DFT results

RbLiMoO4 (space group P31c) by HSE06 hybrid DFT -> calculated min. direct gap 6.274 eV
Ge2Mg (space group R-3m) by PET-MAD-S 1.6 (machine-learned potential) -> bulk modulus 60 GPa